Simulation summary

formula & system & functional & remark & result \\
\hline
bare GaP(110) surface & etch step (*P)2(*PH)GaF → the surface without it + GaF(g) (GaF leaving; once the site has reacted with 1 HF), 1.25 nm² surface cell & r2SCAN+rVV10 & - & ZPE(separated products) − ZPE(reactants) -0.08 eV \\
clean α-quartz SiO$_2$(0001) with its dangling bonds closed by Si-O-Si linkages & reaction ZrCp(NMe2)3 → Zr(C5H5)(NMe2)2* + NMe2* (dissociative adsorption), 1.44 nm² supercell & r2SCAN+rVV10 & another bond may react more easily; may be largely strain & ZPE correction to the reaction energy, separated reactants to product 0.06 eV \\
hydrogen-passivated (2×1) reconstruction of the germanium (001) surface, outside the reaction site & reaction SiH2CH3* + H* → SiH2* + CH4(g) (elimination from an adsorbed fragment; the group's CH3 leaves with the other site's H) at the two atoms of one dimer (Ge-SiH2CH3 and Ge-H), 2.56 nm² surface cell & r2SCAN+rVV10 & the path's product lies well above the lowest & ΔE$_{ZPE}$ of the reaction, with the products at infinite separation 0.00 eV \\
amorphous SrTiO$_3$ network & reaction Ti-O + HCl → Ti-Cl + H-O of one molecule with one Ti-O bond, one scissile bond (1.8 Å, chosen for a low TS), attacked Ti center bound to 5 O, leaving-group O to 2 Ti and 1 Sr at 95° and 143° to the scissile bond & r2SCAN+rVV10 & a learned potential made the glass; other bonds change too; the molecule falls apart with no barrier; the attacked bond doesn't fully break & ZPE-corrected minus uncorrected reaction energy (both measured from the free gas and the empty glass) 0.16 eV \\
Si$_{40}$C$_{44}$H$_{60}$ model of a-SiC:H at 42 at% H & reaction Si-H + HBr → Si-Br + H2 of one molecule with one Si-H bond, 1.48 Å bond taken as typical, attacked Si (1 H, 1 C, 2 Si), leaving H (1 Si) & r2SCAN+rVV10 & the glass is a bond-switching model; includes a lasting rearrangement of the glass & change in zero-point energy on reaction, from the free gas and the empty glass to the reacted glass and the free by-product -0.09 eV \\
bare (110) surface of rutile TiO$_2$ & etch step *TiCl + HCl(g) → *TiCl-Cl + H (on 1 O) (HCl splitting its H-Cl bond; once the site has reacted with 1 HCl), 1.15 nm² surface cell & r2SCAN+rVV10 & other bonds change too; sensitive to the slab's thickness & ZPE correction to the reaction energy (separated reactants → product) 0.14 eV \\
amorphous MgSiO$_3$ network & reaction Si-O + HBr → Si-Br + H-O of one molecule with one Si-O bond, one representative site: d(Si–O) = 1.73 Å, attacked Si neighbors 4 O, leaving O neighbors 2 Si + 1 Mg, ∠Si–O–X = 120°, 132° from this bond & r2SCAN+rVV10 & a learned potential made the glass; other bonds change too; the molecule falls apart with no barrier & ZPE-corrected minus uncorrected reaction energy (both measured from the free gas and the empty glass) 0.16 eV \\
hydroxylated α-Al$_2$O$_3$(1$\bar{1}$02) with 4.1 terminal and 4.1 bridging OH per nm² & etch step *Al + *OH + HI(g) → *Al-I + H2O(g) (HI turning OH into H2O), 1.22 nm² surface cell & r2SCAN+rVV10 & - & ZPE correction to the reaction energy (separated reactants → separated products) 0.06 eV \\